C3Mo4Ta2 (#12), neutral molybdenum self-interstitial (Mo_i), 27-atom supercell, referenced to the pure elements by MACE-MPA-0 (machine-learned potential) -> formation energy 6.80 eV
Cd5SSeTe3 (#8), neutral sulfur-on-tellurium antisite (STe) (site 1 of 3), 30-atom supercell, referenced to the pure elements by r2SCAN -> formation energy -0.44 eV
Ca2Si3Zn6 (#157), neutral zinc-site vacancy (VZn) (4-fold site), 33-atom supercell, referenced to the pure elements by PBEsol -> formation energy 1.31 eV
hafnium germanate (#15), neutral oxygen self-interstitial (O_i), 24-atom supercell, referenced to the pure elements by optB86b-vdW (remark: doubtful: it includes the strain energy of another functional's geometry) -> formation energy 2.24 eV
AuSn2Sb (R-3m), neutral Au-on-Sn antisite, 28-atom cell, from the pure elements by PBEsol -> formation energy 0.33 eV
Pt5TlP (P4/mmm), neutral Tl-on-P antisite, 28-atom cell, from the pure elements by r2SCAN -> formation energy 3.31 eV
Ag5MgZn (#123), neutral magnesium self-interstitial (Mg_i), 28-atom supercell, referenced to the pure elements by LDA (remark: doubtful: it includes the strain energy of another functional's geometry) -> formation energy -1.35 eV
B2 BeTi, neutral titanium-site vacancy (VTi), supercell of 64 atoms, under beryllium-rich conditions by HSE06 (remark: doubtful: it includes the strain energy of another functional's geometry) -> formation energy 2.71 eV
Ag6BaIn6 (#12), neutral indium-site vacancy (VIn) (site 2 of 3), 26-atom supercell, referenced to the pure elements by PET-OMAD-S (machine-learned potential) -> formation energy 1.17 eV
Au2CaMg4 (#136), neutral magnesium-site vacancy (VMg), 28-atom supercell, referenced to the pure elements by PBEsol -> formation energy 1.29 eV
La4Ge3 (I-43d), neutral La interstitial, 28-atom cell, La-rich by HSE06 (remark: doubtful: it includes the strain energy of another functional's geometry) -> formation energy 2.35 eV
Cr3SiZr2 (#194), neutral silicon-site vacancy (VSi), 36-atom supercell, referenced to the pure elements by PBEsol -> formation energy 4.80 eV
N4TaZr3 (#166), neutral zirconium-on-tantalum antisite (ZrTa), 32-atom supercell, referenced to the pure elements by MACE-MPA-0 (machine-learned potential) -> formation energy -1.47 eV
BaCuN (#2), neutral nitrogen-site vacancy (VN) (site 2 of 2), 36-atom supercell, referenced to the pure elements by MACE-MPA-0 (machine-learned potential) -> formation energy 1.81 eV
HfN4Nb2W (#187), neutral tungsten-site vacancy (VW), 32-atom supercell, referenced to the pure elements by SOGGA11 -> formation energy -0.67 eV
AsGa3PSb (#156), neutral arsenic-site vacancy (VAs) (site 2 of 2), 36-atom supercell, referenced to the pure elements by MACE-MPA-0 (machine-learned potential) -> formation energy 1.92 eV
AlCa2Cu4Ge3 (#115), neutral aluminum-on-copper antisite (AlCu) (site 3 of 3), 30-atom supercell, referenced to the pure elements by HSE06 (remark: doubtful: it includes the strain energy of another functional's geometry) -> formation energy 0.14 eV
Sc8As3Te3Se (R-3m), neutral Te vacancy, 30-atom cell, from the pure elements by MACE-MPA-0 (machine-learned potential) -> formation energy 3.37 eV
lanthanum titanium trioxide (#2), neutral lanthanum self-interstitial (La_i), 30-atom supercell, referenced to the pure elements by r2SCAN+SOC (remark: doubtful: it includes the strain energy of another functional's geometry) -> formation energy 1.02 eV
SnTa3V4 (#123), neutral vanadium-on-tantalum antisite (site 1 of 3), 32-atom supercell, referenced to the pure elements by MS-B86bl (remark: doubtful: it includes the strain energy of another functional's geometry) -> formation energy 0.15 eV
AlMg5Pd (#123), neutral aluminum-site vacancy (VAl), 56-atom supercell, referenced to the pure elements by PBEsol (remark: doubtful) -> formation energy 0.82 eV
Ca4NBiSe (Cmcm), neutral H interstitial, 28-atom cell, from the pure elements by HSE06 (remark: doubtful: it includes the strain energy of another functional's geometry) -> formation energy 0.92 eV
Sb3Zr5 (#193), neutral antimony-on-zirconium antisite (SbZr) (8-fold site), supercell of 48 atoms, under antimony-rich conditions by HSE06 (remark: doubtful: it includes the strain energy of another functional's geometry) -> formation energy 1.23 eV
F6PdZn2 (#162), neutral interstitial hydrogen atom (H_i), 27-atom supercell, referenced to the pure elements by WC (remark: doubtful: it includes the strain energy of another functional's geometry) -> formation energy -0.39 eV
Mg3Zn8Al (Cm), neutral Al-on-Mg antisite (next to 1 Al, 3 Mg and 12 Zn), 36-atom cell, from the pure elements by rev-vdW-DF2 (remark: doubtful: it includes the strain energy of another functional's geometry) -> formation energy 0.66 eV
Pt5W (#65), neutral platinum-site vacancy (VPt) (site 1 of 3), supercell of 36 atoms, under platinum-rich conditions by PET-OMat-S (machine-learned potential) -> formation energy 1.07 eV
ordered Sn0.4375Ge0.4375Si0.125 (#156), neutral germanium-site vacancy (VGe) (site 3 of 7), 48-atom supercell, referenced to the pure elements by r2SCAN+D3(BJ)-ATM (remark: doubtful) -> formation energy 1.73 eV
K2PdSe2 (#71), neutral selenium-on-palladium antisite (SePd), 35-atom supercell, referenced to the pure elements by AM05 (remark: doubtful: it includes the strain energy of another functional's geometry) -> formation energy 0.51 eV
Ge5Sn (#156), neutral germanium-on-tin antisite (GeSn) (site 1 of 2), supercell of 48 atoms, under tin-rich conditions by LDA (remark: doubtful: it includes the strain energy of another functional's geometry) -> formation energy -0.08 eV
YbCuAl2 (C2/m), neutral Cu vacancy (site 2 of 2), 36-atom cell, from the pure elements by SevenNet-l3i5 (machine-learned potential) -> formation energy 0.83 eV
In7P3As4 (R3m), neutral In vacancy (site 2 of 7), 42-atom cell, from the pure elements by r2SCAN -> formation energy 4.00 eV
ordered Cs0.75K0.25Cl (#65), neutral cesium-site vacancy (VCs) (site 1 of 2), 32-atom supercell, referenced to the pure elements by PET-OMat-S (machine-learned potential) -> formation energy 2.93 eV